{"compound": "Zr3PtCu2Al3", "space_group": "P-62m", "method": "DFT (r2SCAN)", "ρ [g/cm³]": 7.375, "average distance from each atom to its closest neighbor [Å]": 2.615, "lattice parameter a [Å]": 6.595, "unit cell dimension c [Å]": 4.046, "mean Pt-site bond distance (CN = 9) [Å]": 2.665}
{"compound": "monoclinic NbZnI₄", "space_group": "C2/m", "system": "at the lattice parameters of NbCdI₄", "method": "HSE06+D3(BJ)", "calculated band gap [eV]": 0.00}